Crystal, System, Method, Remark, Result
clean Ru(0001), "ordered monolayer of the carboxylic acid C9H18O2 (R-COOH → RCOO* + ½ H2, R = octyl), Γ = 3.97 molecules nm⁻², 1/cell", optB88-vdW on rev-vdW-DF2 geometries, this kind of calculation missed its lab check; such changes were mostly too negative; noisy by about 0.05 eV, work function difference (coated minus uncoated) -1.55 eV
clean Cu(100), "ordered monolayer of the thiol C2H6S (R-SH → RS* + ½ H2, R = ethyl), Γ = 3.94 molecules nm⁻², 1/cell", BEEF-vdW on rev-vdW-DF2 geometries, this kind of calculation missed its lab check; without the metal adatoms that real thiolates bind; such changes were mostly too negative, work function difference (coated minus uncoated) -1.61 eV
unmodified HfO2(001) in the monoclinic phase, "ordered monolayer of the thiol C12H10S (R-SH → RS* + H*, R = biphenyl-4-yl, H* on a surface anion), Γ = 2.53 molecules nm⁻², 2/cell", BEEF-vdW on rev-vdW-DF2 geometries, this kind of calculation missed its lab check; such changes were mostly too negative; includes a rearrangement of the surface, Φ_coated − Φ_uncoated (step in E_vac at zero band bending) -0.48 eV
unfunctionalized TiN(100), "ordered monolayer of the carboxylic acid C13H26O2 (R-COOH → RCOO* + ½ H2, R = dodecyl), Γ = 3.2 molecules nm⁻², 2/cell", optB88-vdW on rev-vdW-DF2 geometries, this kind of calculation missed its lab check; such changes were mostly too negative; noisy by about 0.05 eV, work function difference (coated minus uncoated) 0.24 eV